Calculated properties

Q: What does r2SCAN meta-GGA give for CaIn2Ga4 (Cmcm)?
A: The electric field gradient Vzz at Ca is 0.35 ×10²¹ V/m², the quadrupole asymmetry parameter for calcium is 0.88, the unsigned quadrupole coupling constant (QCC) of Ca is 0.348 MHz, the highest pure quadrupole resonance frequency of calcium is 0.068 MHz, the electric field gradient Vzz at In is -12.8 ×10²¹ V/m² and the quadrupole asymmetry parameter for indium is 0.48.

Task: estimate the r2SCAN meta-GGA result for CaCr2As2 (I4/mmm).
Answer: ħω_p 3.30 eV, r.m.s. Fermi speed 4.06 ×10⁵ m/s, ρλ 19.0 ×10⁻¹⁶ Ω m², ħω_p,min 2.37 eV, largest principal plasma frequency 3.68 eV and ρ × λ (best axis) 15.0 ×10⁻¹⁶ Ω m²

Task: estimate the r2SCAN meta-GGA result for Pt6CuGa2 (P4_2/mnm).
Answer: unsigned quadrupole coupling constant (QCC) of Ga 14.9 MHz and highest pure quadrupole resonance frequency of gallium 7.65 MHz

Task: estimate the r2SCAN meta-GGA result for Pt7InBi2P2 (I4/mmm).
Answer: total DOS at the Fermi energy calculated with SOC 0.26 per eV per atom

Task: estimate the r2SCAN+rVV10 shifted to the HSE06 gap result for C13H14N2 (P-1).
Answer: static index of refraction (electronic only) 1.79, optical permittivity ε_opt 3.20, n at 589 nm 1.85, static electronic birefringence 0.356, birefringence Δn at 589 nm 0.422 and Abbe number Vd 17

Task: estimate the r2SCAN+U result for Ag2NiNpO6 (R-3).
Answer: electric field gradient Vzz at O -3.17 ×10²¹ V/m², quadrupole asymmetry parameter for oxygen 0.89, unsigned quadrupole coupling constant (QCC) of O 1.96 MHz and highest pure quadrupole resonance frequency of oxygen 0.528 MHz

Task: estimate the r2SCAN meta-GGA result for NbPtSi (Pnma).
Answer: heat of formation -0.86 eV per atom

Q: What does HSE06 hybrid DFT give for YSc3O6 (Ia-3)?
A: The calculated band gap Eg is 5.41 eV.

Task: estimate the r2SCAN+U result for Ag3UI2Cl6 (C2/m).
Answer: electron effective mass mn* (density of states) 12 m₀, conduction-band effective DOS at 300 K 1.1e+21 per cm³, spacing of the two lowest conduction bands in the spin channel of the CBM 0.00 eV, exchange splitting between the conduction band minima of the two spin channels 0.50 eV, hole mass 1.6 m₀ and density of states effective mass of holes 1.5 m₀

Task: estimate the r2SCAN shifted to the HSE06 gap result for TlAg2ScF6 (R-3).
Answer: refractive index at 589 nm (E ⊥ c) 1.70 and index of refraction for c-polarized light (589 nm) 1.69

Q: What does r2SCAN meta-GGA give for Fe2IrPd (P4/mmm)?
A: The logarithmic derivative of the magnetic moment with respect to volume is 0.49 and the bulk modulus of elasticity is 206 GPa.

Task: estimate the r2SCAN meta-GGA result for Ru2GaGe (P4/mmm).
Answer: color coordinate L* 72, a* value -3, b* -9 and CIELAB chroma C* 10

Q: What does r2SCAN meta-GGA give for Pd7CuAg4 (P-3m1)?
A: The mean Bader atomic volume of palladium is 15.9 Å^3, the mean Bader atomic volume of copper is 11.8 Å^3 and the mean Bader atomic volume of silver is 15.4 Å^3.

Task: estimate the r2SCAN meta-GGA result for Tl2HgNp3O12 (C2/m).
Answer: heat of formation -2.18 eV per atom

Task: estimate the GW (G0W0 from r2SCAN) result for Ca2Zr3O8 (C2/m).
Answer: calculated min. direct gap 6.25 eV, Z_VBM 0.77, QP weight at the CBM 0.82, calculated energy gap including spin-orbit interaction 6.15 eV and calculated smallest direct gap including spin–orbit coupling (SOC) 6.25 eV

Task: estimate the r2SCAN meta-GGA result for Sc3Ru2PdSn3 (P-62m).
Answer: volume 18.8 Å³/atom

Task: estimate the r2SCAN meta-GGA result for BaPtSi3 (I4mm).
Answer: mean net atomic charge of Ba from Bader analysis 1.23 e, mean net atomic charge of Pt from Bader analysis -1.56 e and mean net atomic charge of Si from Bader analysis 0.11 e

Q: What does r2SCAN meta-GGA give for LaPd2Zn (Pnma)?
A: The electric field gradient Vzz at La is -4.72 ×10²¹ V/m², the quadrupole asymmetry parameter for lanthanum is 0.97, the unsigned quadrupole coupling constant (QCC) of La is 23.5 MHz, the highest pure quadrupole resonance frequency of lanthanum is 4.53 MHz, the electric field gradient Vzz at Pd is -8.46 ×10²¹ V/m² and the quadrupole asymmetry parameter for palladium is 0.71.

Q: What does r2SCAN+rVV10 give for C15H10Br2O (P-1)?
A: The volume is 11.4 Å³/atom.

Task: estimate the r2SCAN meta-GGA result for La2B5 (C2/c).
Answer: modulus of elasticity in shear 58.5 GPa, Young modulus 148 GPa, ν 0.26, D_calc 5.48 g/cm^3, bulk modulus of elasticity 102 GPa and elastic anisotropy (universal index) 5.7

Q: What does r2SCAN+U give for Mn3Cr2Nb(PO4)6 (P1)?
A: The electron occupation of the 3p subshell per phosphorus atom is 1.1, the band center ε_3p − E_VBM of occupied P states is -6.62 eV, the electron occupation of the 2p subshell per oxygen atom is 5.0 and the band center ε_2p − E_VBM of occupied O states is -4.52 eV.

Q: What does r2SCAN+U give for CaCo2O4 (Cmcm)?
A: The mh* along b is 2.2 m₀, the hole effective mass along the c axis is 2.3 m₀ and the hole effective mass along the a axis is 2.8 m₀.

Q: What does r2SCAN+U give for Ba2Fe7O18 (P-1)?
A: The convex hull distance ΔE_hull is 142 meV per atom and the D_calc is 5.33 g/cm^3.

Q: What does r2SCAN meta-GGA give for Mg2RhPt9 (P4/mmm)?
A: The Rh 4d PDOS at EF (states/eV/Rh atom) is 1.36 and the Pt 5d PDOS at EF (states/eV/Pt atom) is 0.91.